Mn₂SnF₈ [No. 12]
functional: r2SCAN+U
effective hole mass along a direction 17° from the a axis: 3.8 mₑ
m*h,b: 8.8 mₑ
hole effective mass at 17° from the c* axis: 26 mₑ

C18H26MgN8O10S2 [P-1]
functional: r2SCAN+rVV10
hole mass along an axis tilted 25° from [101]: 34 mₑ

CsEuBrCl₂ [No. 127]
functional: r2SCAN+rVV10
effective mass of holes in the a–b plane: 12 mₑ
hole effective mass along the c axis: 50 mₑ

CuPO4 [I-4]
functional: r2SCAN
effective mass of holes in the a–b plane: 1.8 mₑ
hole effective mass along the c axis: 5.7 mₑ